Simulation summary

When PbFCl-type BaFI is calculated with DFT-HSE06, the calculated VBM–CBM gap is 4.9 eV.
When the InAl₂B₂As₅ (010) surface (Cm) (thickness t = 7.5 Å) is calculated with HISS, the calculated VBM–CBM gap is 1.8 eV.